hydroxylated (111) surface of bixbyite-type In<sub>2</sub>O<sub>3</sub> with a bridging OH coverage of 3.4 nm⁻², surface O atom (bonded to H and In, and to Ga of the adsorbate; 0.7 Å above the adsorbate-free surface's top heavy atom) beside the adsorbed product of the step O-H* + GaMe3 → O-GaMe2* + CH4, adsorption density 0.56 nm⁻²
functional: PBEsol ΔSCF on r2SCAN+rVV10 geometries
remark: its lab check passed, but had no case like this; the product may have lower forms
binding energy E<sub>b</sub> of the oxygen 1s level with respect to the vacuum level of the surface without adsorbates (calibrated to one measured line): 535.93 eV
O 1s core-level shift with respect to the substrate line: 1.87 eV

m-HfO<sub>2</sub>(010) with TiN(001) top and bottom electrodes, O atom (bonded to 3 Hf at 2.10 to 2.45 Å and 1 La at 2.29 Å; bonded to the added La; 3.2 Å into the monoclinic HfO2(010) from the electrode's outer plane) at La on Ti's site (1.0 Å outside the electrode's outer plane) in a stack
functional: PBEsol ΔSCF on r2SCAN geometries
remark: atoms' shifts narrowly missed their lab check; one small model of the interface; the stack has a lower, rebuilt form; includes a wider rearrangement of the stack; the oxide's binding energies are probably too high
Fermi-level-referenced O 1s binding energy (calibrated with one measured line): 530.82 eV

a-Si<sub>2</sub>N<sub>2</sub>O with 1.7 NH<sub>2</sub>/nm², 3.4 OH/nm² and 3.4 NH/nm², surface O atom (bonded to H and Si, and to Al of the adsorbate; donating an H bond to O; 1.3 Å below the adsorbate-free surface's top heavy atom) beside intact adsorbed AlMe2Cl, adsorption density 0.85 nm⁻²
functional: HSE06 ΔSCF on r2SCAN+rVV10 geometries
remark: its lab check passed, but had no case like this; one small patch, and a learned potential made the glass; the surface is metastable, as it has a lower form
binding energy E<sub>b</sub> of the oxygen 1s level with respect to the vacuum level of the surface without adsorbates (calibrated to one measured line): 537.80 eV
O 1s core-level shift with respect to the substrate line: 1.48 eV

amorphous Ta2O5 with 4.7 OH per nm², surface O atom (bonded to H and Ta, and to Al of the adsorbate; 0.7 Å below the adsorbate-free surface's top heavy atom; one of 2 alike) beside the adsorbed product of the step O-H* + O-AlMe(OiPr)* → (O)2Al(OiPr)* + CH4 (earlier: AlMe2(OiPr) monomer binds at O-H and loses Me as CH4), coverage 0.79 per nm²
functional: HSE06 ΔSCF on r2SCAN+rVV10 geometries
remark: its lab check passed, but had no case like this; one small patch, and a learned potential made the glass; the surface is metastable, as it has a lower form; the product may have lower forms
binding energy E<sub>b</sub> of the oxygen 1s level with respect to the vacuum level of the surface without adsorbates (calibrated to one measured line): 537.78 eV
O 1s core-level shift with respect to the substrate line: 2.47 eV

surface-hydroxylated anatase TiO<sub>2</sub>(001) (4.7 OH_t/nm²), surface O atom (bonded to 2 H and Ti; donating an H bond to O; 0.4 Å above the adsorbate-free surface's top heavy atom) beside reacted MeSO3H (split into CH3O3S (on Ti) and H (on O)), adsorption density 0.78 nm⁻²
functional: PBEsol ΔSCF on r2SCAN+rVV10 geometries
remark: its lab check passed, but had no case like this; the real surface's full reconstruction is left out; other products may be lower
binding energy E<sub>b</sub> of the oxygen 1s level with respect to the vacuum level of the surface without adsorbates (calibrated to one measured line): 539.10 eV
O 1s core-level shift with respect to the substrate line: 3.41 eV

hydroxylated m-HfO<sub>2</sub>(-111) with terminal and bridging OH coverages of 2.3 and 2.3 nm⁻², O atom (in GaHO; bonded to H and Ga, and to Hf of the surface) of the adsorbed product of the step O-H* + O-Ga(OH)2* → (O)2Ga(OH)* + H2O (earlier: GaMe3 binds at O-H and loses Me as CH4, then H2O replaces the grafted group's Me with OH, releasing CH4 (twice)), adsorption density 0.76 nm⁻²
functional: r2SCAN ΔSCF on r2SCAN+rVV10 geometries
remark: its lab check passed, but had no case like this; the product may have lower forms
binding energy E<sub>b</sub> of the oxygen 1s level with respect to the vacuum level of the surface without adsorbates (calibrated to one measured line): 537.35 eV
O 1s core-level shift with respect to the substrate line: 2.14 eV
initial-state term of ΔE<sub>B</sub>(O 1s) relative to the substrate line: 1.07 eV
final-state term of ΔE<sub>B</sub>(O 1s) relative to the substrate peak: 1.07 eV

hydroxylated monoclinic ZrO<sub>2</sub> (001) facet with 7.5 μ-OH groups per nm², surface O atom (bonded to H and 2 Zr; accepting an H bond from O, donating an H bond to O; 0.2 Å below the adsorbate-free surface's top heavy atom) beside reacted acetic acid (split into C2H3O2 (on Zr) and H (on O)), adsorption density 0.93 nm⁻²
functional: PBEsol ΔSCF on r2SCAN+rVV10 geometries
remark: its lab check passed, but had no case like this; other products may be lower
binding energy E<sub>b</sub> of the oxygen 1s level with respect to the vacuum level of the surface without adsorbates (calibrated to one measured line): 536.19 eV
O 1s core-level shift with respect to the substrate line: 1.06 eV

Si(111), with one H on each top Si atom, O atom (in C2H2F3O2; bonded to C, and to Si of the surface) of reacted CF3COOH (turned into C2H2F3O2 (with H from the slab, on Si)), coverage 0.87 per nm²
functional: PBEsol ΔSCF on r2SCAN+rVV10 geometries
remark: other products may be lower
binding energy E<sub>b</sub> of the oxygen 1s level with respect to the vacuum level of the surface without adsorbates (calibrated to one measured line): 536.88 eV

fluorinated wurtzite-phase ZnO(10-10) carrying 11.9 F/nm², O atom (bonded to H and C; donating an H bond to O) of intact adsorbed acetic acid, adsorption density 0.75 nm⁻²
functional: r2SCAN ΔSCF on r2SCAN+rVV10 geometries
remark: its lab check passed, but had no case like this; the surface is metastable, as it has a lower form
binding energy E<sub>b</sub> of the oxygen 1s level with respect to the vacuum level of the surface without adsorbates (calibrated to one measured line): 539.39 eV
O 1s core-level shift with respect to the substrate line: 2.21 eV
initial-state term of ΔE<sub>B</sub>(O 1s) relative to the substrate line: 0.61 eV
final-state term of ΔE<sub>B</sub>(O 1s) relative to the substrate peak: 1.60 eV

amorphous SiO2 with 4.1 F per nm², surface O atom (bonded to Si, and to O of the adsorbate; 2.0 Å below the adsorbate-free surface's top heavy atom) beside adsorbed atomic O, coverage 0.69 per nm²
functional: r2SCAN ΔSCF on r2SCAN+rVV10 geometries
remark: its lab check passed, but had no case like this; one small patch, and a learned potential made the glass; the surface is metastable, as it has a lower form; a bond of the surface opens; less sure, as electrons probably drifted into a level that the hole pulls down
binding energy E<sub>b</sub> of the oxygen 1s level with respect to the vacuum level of the surface without adsorbates (calibrated to one measured line): 539.61 eV
O 1s core-level shift with respect to the substrate line: 0.81 eV
final-state term of ΔE<sub>B</sub>(O 1s) relative to the substrate peak: -0.30 eV

bare Cu(100) surface, O atom (in OH; bonded to H, and to 4 Cu of the surface) of the adsorbed product of the step H2O → OH* + H* (H2O dissociates at a bond to H), adsorption density 0.99 nm⁻²
functional: PBEsol ΔSCF on r2SCAN+rVV10 geometries
remark: the product may have lower forms
O 1s core-level binding energy relative to E<sub>F</sub> (calibrated against one experimental peak): 531.51 eV

bare W(110) surface, O atom (bonded to C, and to W of the surface) of intact adsorbed RuCpEt(CO)2, adsorption density 0.88 nm⁻²
functional: PBEsol ΔSCF on r2SCAN+rVV10 geometries
remark: its lab check passed, but had no case like this
O 1s core-level binding energy relative to E<sub>F</sub> (calibrated against one experimental peak): 531.07 eV

adsorbate-free β-Si<sub>3</sub>N<sub>4</sub>(10-10), O atom (bonded to H and C) of intact adsorbed acetic acid, adsorption density 0.76 nm⁻²
functional: HSE06 ΔSCF on r2SCAN+rVV10 geometries
remark: its lab check passed, but had no case like this; at best metastable, as a reacted form is lower; a bond of the surface opens
binding energy E<sub>b</sub> of the oxygen 1s level with respect to the vacuum level of the surface without adsorbates (calibrated to one measured line): 538.07 eV

bare (111) slab of bixbyite-phase Y<sub>2</sub>O<sub>3</sub>, O atom (bonded to Mo) of intact adsorbed MoO2Cl2, adsorption density 0.52 nm⁻²
functional: HSE06 ΔSCF on r2SCAN+rVV10 geometries
remark: its lab check passed, but had no case like this; partly dissociated, with a bond stretched by over 18%; at best metastable, as a reacted form is lower; less sure, as electrons probably drifted into a level that the hole pulls down
binding energy E<sub>b</sub> of the oxygen 1s level with respect to the vacuum level of the surface without adsorbates (calibrated to one measured line): 536.28 eV
O 1s core-level shift with respect to the substrate line: 2.53 eV

Ir(111), with a quarter layer of O in fcc hollows (2×2), surface O atom (bonded to Ir, and to S of the adsorbate; 0.9 Å above the adsorbate-free surface's top heavy atom) beside reacted SOCl2 (split into ClOS (on Ir and O) and Cl (on Ir)), coverage 0.98 per nm²
functional: PBEsol ΔSCF on r2SCAN+rVV10 geometries
remark: other products may be lower
O 1s core-level binding energy relative to E<sub>F</sub> (calibrated against one experimental peak): 530.96 eV

Mo(110)/a-Al<sub>2</sub>O<sub>3</sub>/Mo(110) stack with 6.2 extra O atoms per nm², O atom (bonded to 2 Al at 1.70 to 1.72 Å with an angle of 142°; 3.1 Å from the defect's centre; 2.7 Å into the amorphous Al2O3 from the electrode's outer plane) at Si on Mo's site (0.3 Å into the electrode from the electrode's outer plane) in a stack
functional: LAK ΔSCF on r2SCAN geometries
remark: atoms' shifts narrowly missed their lab check; one small model of the interface; the stack has a lower, rebuilt form; the oxide's binding energies are probably too high
Fermi-level-referenced O 1s binding energy (calibrated with one measured line): 530.28 eV

bare Pt(111) surface, O atom (in O2; bonded to O, and to Pt of the surface) of reacted O3 (split into O2 (on Pt) and O (on Pt)), adsorption density 0.94 nm⁻²
functional: r2SCAN ΔSCF on r2SCAN+rVV10 geometries
remark: other products may be lower
O 1s core-level binding energy relative to E<sub>F</sub> (calibrated against one experimental peak): 530.56 eV

bare h-La<sub>2</sub>O<sub>3</sub>(0001), surface O atom (bonded to O and 3 La; 1.4 Å below the adsorbate-free surface's top heavy atom) beside reacted SF6 (split into F4S (on La) and 2 × F (on La)), adsorption density 0.83 nm⁻²
functional: PBEsol ΔSCF on r2SCAN+rVV10 geometries
remark: its lab check passed, but had no case like this; other products may be lower; a little less sure, as it converged slowly
binding energy E<sub>b</sub> of the oxygen 1s level with respect to the vacuum level of the surface without adsorbates (calibrated to one measured line): 536.38 eV

Ru(0001)-(2×2) with 0.25 ML of O in hcp sites, O atom (in C12H9Co2O6; bonded to C; O-C 1.18 Å) of reacted dicobalt hexacarbonyl tert-butylacetylene (split into C12H9Co2O6 (on O and Ru) and H (on Ru)), adsorption density 0.57 nm⁻²
functional: RPBE ΔSCF on r2SCAN+rVV10 geometries
remark: its lab check passed, but had no case like this; other products may be lower
O 1s core-level binding energy relative to E<sub>F</sub> (calibrated against one experimental peak): 531.05 eV

W(110)/a-HfO<sub>2</sub>/W(110) stack with 6.2 extra O atoms per nm², O atom (bonded to 1 Al at 1.82 Å, 1 Hf at 2.05 Å and 1 W at 2.12 Å; bonded to the added Al; 1.3 Å outside the electrode's outer plane) at Al on W's site (in the electrode's outer plane) in a stack
functional: r2SCAN ΔSCF
remark: atoms' shifts narrowly missed their lab check; one small model of the interface; the stack has a lower, rebuilt form; the oxide's binding energies are probably too high
Fermi-level-referenced O 1s binding energy (calibrated with one measured line): 530.53 eV

bare InP(110) surface, O atom (in O3Ru; bonded to Ru, and to In of the surface) of reacted RuO4 (split into O3Ru (on In and P) and O (on In and P)), adsorption density 0.68 nm⁻²
functional: HSE06 ΔSCF on r2SCAN+rVV10 geometries
remark: its lab check passed, but had no case like this; other products may be lower; less sure, as electrons probably drifted into a level that the hole pulls down
binding energy E<sub>b</sub> of the oxygen 1s level with respect to the vacuum level of the surface without adsorbates (calibrated to one measured line): 534.84 eV

bare β-Ga2O3(010), surface O atom (bonded to 2 Ga, and to B of the adsorbate; level with the adsorbate-free surface's top heavy atom) beside reacted BCl3 (split into BCl2 (on Ga and O) and Cl (on Ga)), coverage 0.73 per nm²
functional: HSE06 ΔSCF on r2SCAN+rVV10 geometries
remark: its lab check passed, but had no case like this; the surface is metastable, as it has a lower form; other products may be lower
binding energy E<sub>b</sub> of the oxygen 1s level with respect to the vacuum level of the surface without adsorbates (calibrated to one measured line): 537.89 eV
O 1s core-level shift with respect to the substrate line: 1.59 eV

hydroxyl-terminated α-Al<sub>2</sub>O<sub>3</sub>(0001) at a bridging OH coverage of 15.3 nm⁻², O atom (in C4H10AlO4; bonded to O and Al) of the adsorbed product of the step O-AlMe(OiPr)* + O3 → O-Al(OiPr)(OOOMe)* (earlier: AlMe2(OiPr) monomer binds at O-H and loses Me as CH4), adsorption density 0.73 nm⁻²
functional: r2SCAN ΔSCF on r2SCAN+rVV10 geometries
remark: its lab check passed, but had no case like this; the product may have lower forms
binding energy E<sub>b</sub> of the oxygen 1s level with respect to the vacuum level of the surface without adsorbates (calibrated to one measured line): 536.29 eV
O 1s core-level shift with respect to the substrate line: 2.05 eV
initial-state term of ΔE<sub>B</sub>(O 1s) relative to the substrate line: 1.83 eV
final-state term of ΔE<sub>B</sub>(O 1s) relative to the substrate peak: 0.22 eV

Si<sub>0.5</sub>Ge<sub>0.5</sub>(100) with OH and H coadsorbed at the Si and Ge sites, respectively, of every dimer, on alternate sides of the row, surface O atom (bonded to H and Si, and to Hf of the adsorbate; donating an H bond to O; 0.2 Å above the adsorbate-free surface's top heavy atom) beside intact adsorbed Hf(NMe2)4, adsorption density 0.82 nm⁻²
functional: r2SCAN ΔSCF on r2SCAN+rVV10 geometries
remark: its lab check passed, but had no case like this; one random arrangement of the alloy; at best metastable, as a reacted form is lower
binding energy E<sub>b</sub> of the oxygen 1s level with respect to the vacuum level of the surface without adsorbates (calibrated to one measured line): 536.37 eV